binary-encounter-Bethe (BEB) theory on G0W0 levels//ωB97X-D3(BJ) run on gaseous SbHMe, name: hydrido(methyl)antimony (remark: this method missed its lab check) finished: maximum total electron-impact ionization cross section = 8.94 Å²